Calculated properties

bare Ru(0001), surface Ru atom (bonded to 9 Ru, and to I of the adsorbate; level with the adsorbate-free surface's top heavy atom; one of 8 alike) beside intact adsorbed TiI4, coverage 0.99 per nm²
functional: r2SCAN+rVV10
remark: partly dissociated, with a bond stretched by over 18%; at best metastable, as a reacted form is lower
smallest bond length d(Ru–Ru): 2.57 Å
maximum Ru–Ru bond length: 2.75 Å
interatomic distance of the Ru-I bond (substrate to adsorbate): 2.80 Å